* Al(111)/wz-Al0.67Sc0.33N(0001)/Al(111) heterostructure under short-circuit conditions, 8 cation planes thick, ordered alloy with zigzag chains of the rarer cation, fcc Al strained to fit the film, abrupt single-domain model, with 1 N removed and 1 O added for each outermost cation at its top interface, polarized away from the top interface: r2SCAN+rVV10 (remark: not checked against measurements; an electrode reconstructed in the reference capacitor; includes any change in the interface's reconstruction) energy change from the stoichiometric interface (relative to N2 and O2 at 0 K, uncorrected) -2.42 eV per N replaced